Simulation summary

formula  symmetry  system  method  remark  result
C3H6MoN2O6  P21/m, monoclinic  -  DFT-HSE06  -  theoretical minimum direct band gap 4.155 eV
Nb2CoIr  Pmn21  -3% biaxial strain in the (010) plane  DFT-r2SCAN  -  unit cell dimension a 4.189 Å; b-axis lattice constant 5.757 Å; lattice parameter c 5.161 Å; density 11.66 g/cm³; average nearest-neighbor distance 2.547 Å; min. Ir–1NN distance 2.600 Å
WMn2Ge  P4/mmm, tetragonal  +2.25% isotropic strain within the (001) plane  WC  -  theoretical E_gap 0.00 eV
Sr2WTiO6  C2/m, monoclinic  -  DFT-HSE06  -  V/N 12.2 Å³ per atom
Sc2InTe  R-3m, rhombohedral  -  HSEsol  -  Debye characteristic temperature from elastic data 271.1 K
Ge13C  I-4m2  -  DFT-PBEsol  -  V/N 21.1 Å³ per atom
La2Hg6SiGe  Amm2  -  PET-OMat-S (machine-learned potential)  without LO-TO splitting  highest-frequency Γ mode without LO–TO splitting 286 1/cm
ScYAl2N4  Cmmm, orthorhombic  at 6 GPa  HLE17  -  theoretical E_gap 1.35 eV